DFT (PBEsol) run on Li4Sr4As3P (space group Pm) finished: harmonic mean of the directional hole effective masses = 0.300 m0, arithmetic mean of the Voigt and Reuss shear moduli = 30.85 GPa, VRH-averaged elastic modulus E = 74.61 GPa, frequency of the highest optical mode at Γ in the computed cell = 364.9 cm⁻¹, enthalpy of mixing ΔH_mix from the Pnma end members LiSrAs and LiSrP = 2.002 meV atom⁻¹, Hill-averaged Poisson ratio = 0.209
rev-vdW-DF2 run on W2S3Te (space group P2/m), sheet, 3 layers finished: harmonic mean of the directional hole effective masses = 0.680 m0
HLE16 run on Ag2CuPS4 (space group I-4) (remark: doubtful) finished: harmonic mean of the directional hole effective masses = 1.334 m0
r²SCAN+SOC run on BaAu₂GeTe₄ (space group No. 23) (remark: doubtful: the gap is so narrow that the bands may be inverted) finished: harmonic mean of the directional hole effective masses = 0.583 m0
r²SCAN+rVV10 run on Cs2CuMnI3Cl3 (space group Fmm2) finished: harmonic mean of the directional hole effective masses = 0.705 m0, largest local spin magnetic moment μ_spin = 4.251 Bohr magnetons
DFT (PBEsol) run on HfGeO₄ (space group No. 141) finished: harmonic mean of the directional hole effective masses = 2.315 m0, arithmetic mean of the Voigt and Reuss shear moduli = 91.61 GPa, VRH-averaged elastic modulus E = 240.9 GPa, elastic constant C11 = 384.9 GPa, elastic constant C12 = 83.34 GPa, elastic constant C13 = 143.9 GPa
DFT-LDA run on Be2Zn3SSe4 (space group Imm2) finished: harmonic mean of the directional hole effective masses = 0.346 m0
PBEsol+D3(BJ) run on Ge₂PN₃ (space group No. 4) finished: harmonic mean of the directional hole effective masses = 0.531 m0
HSE06+D3(BJ) run on CuS2C2O6F6 (space group P-1), sheet, 1 layer finished: harmonic mean of the directional hole effective masses = 1.969 m0, largest local spin magnetic moment μ_spin = 0.825 Bohr magnetons
HSE06 hybrid DFT run on scheelite ScVO₄ (remark: doubtful) finished: harmonic mean of the directional hole effective masses = 1.859 m0
DFT (PBEsol) run on La₂TaN₃O (space group No. 71) (remark: doubtful: the gap is so narrow that the bands may be inverted) finished: harmonic mean of the directional hole effective masses = 0.365 m0
rVV10 run on In₃Bi₂SbS₆ (space group No. 8) finished: harmonic mean of the directional hole effective masses = 0.391 m0, arithmetic mean of the Voigt and Reuss shear moduli = 13.02 GPa, VRH-averaged elastic modulus E = 34.25 GPa, frequency of the highest optical mode at Γ in the computed cell = 237.9 cm⁻¹, Hill-averaged Poisson ratio = 0.315